Q: What does GGA-PBEsol give for the (1 0 0) surface of tetragonal SrMg2PtGa in I4mm, No. 107 (4.4 Å thick film) (remark: doubtful)?
A: The density of states within about 0.2 eV of the Fermi level is 0.581 states/eV per atom.

Q: What does rev-vdW-DF2 give for the (100) surface of Pt4Pd4Bi in I4/mmm (12.7 Å film)?
A: The density of states within about 0.2 eV of the Fermi level is 1.219 states/eV per atom.

Task: estimate the r²SCAN result for the (110) surface of TiAu3Zn2 in P4/mmm (8.6 Å film).
Answer: density of states within about 0.2 eV of the Fermi level 0.473 states/eV per atom and largest spin moment on one atom 1.251 μB

Q: What does GGA-PBEsol give for the (1 0 0) surface of tetragonal Fe8Pt in I4/mmm, No. 139 (12.8 Å thick film)?
A: The density of states within about 0.2 eV of the Fermi level is 1.032 states/eV per atom, the spin polarisation near the Fermi level is -23.79 % and the largest spin moment on one atom is 2.957 μB.

Q: What does GGA-PBEsol give for the (0 0 1) surface of tetragonal Co8In in I4/mmm, No. 139 (7.1 Å thick film)?
A: The density of states within about 0.2 eV of the Fermi level is 1.175 states/eV per atom, the spin polarisation near the Fermi level is -69.66 % and the largest spin moment on one atom is 1.813 μB.

Q: What does HISS give for the (1 1 0) surface of cubic IrPdCuGa in F-43m, No. 216 (4.2 Å thick film)?
A: The density of states within about 0.2 eV of the Fermi level is 0.303 states/eV per atom.

Task: estimate the GGA-PBEsol result for the (1 1 0) surface of tetragonal RuPt5Pd4 in P4/mmm, No. 123 (5.8 Å thick film).
Answer: density of states within about 0.2 eV of the Fermi level 1.654 states/eV per atom

Task: estimate the HSE result for Sc2InN in P63/mmc.
Answer: density of states within about 0.2 eV of the Fermi level 0.443 states/eV per atom

Task: estimate the vdW-DF3-opt1 result for a (110) surface slab of CaY2Ru (with a thickness of about 10 Å, orientation given in the ordered crystal's own axes).
Answer: density of states within about 0.2 eV of the Fermi level 0.979 states/eV per atom

Task: estimate the r2SCAN+rVV10 result for the (0 1 0) surface of orthorhombic NbFeGe in Pnma, No. 62 (7.6 Å thick film).
Answer: density of states within about 0.2 eV of the Fermi level 0.581 states/eV per atom, spin polarisation near the Fermi level -3.10 % and largest spin moment on one atom 2.990 μB

Task: estimate the HSE12 result for orthorhombic Pt3Ni in Pmmm, No. 47.
Answer: density of states within about 0.2 eV of the Fermi level 0.477 states/eV per atom, spin polarisation near the Fermi level -42.28 % and largest spin moment on one atom 1.439 μB

Q: What does HSE give for the (1 1 0) surface of cubic VMo in Pm-3m, No. 221 (10.7 Å thick film)?
A: The density of states within about 0.2 eV of the Fermi level is 0.685 states/eV per atom.

Task: estimate the r²SCAN result for the (11-20) surface of Zr4InSiC2 in P-6m2 (8.3 Å film).
Answer: density of states within about 0.2 eV of the Fermi level 0.610 states/eV per atom

Task: estimate the TM result for the (0 1 0) surface of monoclinic Ag2Al in P21/m, No. 11 (8.9 Å thick film).
Answer: density of states within about 0.2 eV of the Fermi level 0.308 states/eV per atom

Task: estimate the MS-PBEl result for triclinic CoPt4Cu5 in P-1, No. 2.
Answer: density of states within about 0.2 eV of the Fermi level 0.639 states/eV per atom, spin polarisation near the Fermi level -21.77 % and largest spin moment on one atom 2.180 μB

Q: What does DFT-LDA give for the (1 1 0) surface of pyrite-type rhodium dioxide (6.8 Å thick film)?
A: The density of states within about 0.2 eV of the Fermi level is 0.680 states/eV per atom.